Simulation summary

[HSE] gamma-barium pentafluoroaluminate: calculated minimum direct energy gap = 9.94 eV, calculated Eg (with SOC) = 9.94 eV
[HSE] monoclinic Mg2CdTe3 (magnesium cadmium telluride) (Cc, no. 9): calculated minimum direct energy gap = 2.64 eV, calculated Eg (with SOC) = 2.36 eV, crystal density = 4.39 g/cm3, formation energy with respect to competing phases = 3 meV per atom
[HSE] rhombohedral KLaO2 (potassium lanthanum oxide) (R-3m, no. 166): calculated minimum direct energy gap = 5.22 eV
[r²SCAN+rVV10] monoclinic CsZnCl3 (cesium zinc chloride) (C2/m, no. 12): calculated minimum direct energy gap = 5.16 eV
[HSE] rhombohedral MoLu6O12: calculated minimum direct energy gap = 3.49 eV
[HSE] Sr3Ge2B6O16 (P-1): calculated minimum direct energy gap = 6.73 eV, calculated Eg (with SOC) = 6.61 eV
[HSE] cubic cesium hexabromostannate (Fm-3m, no. 225): calculated minimum direct energy gap = 2.71 eV, crystal density = 4.14 g/cm3, formation energy with respect to competing phases = -59 meV per atom
[HSE] monoclinic Sr7Mo4O19 (strontium molybdenum oxide) (C2/m, no. 12): calculated minimum direct energy gap = 3.59 eV, crystal density = 5.48 g/cm3, formation energy with respect to competing phases = 31 meV per atom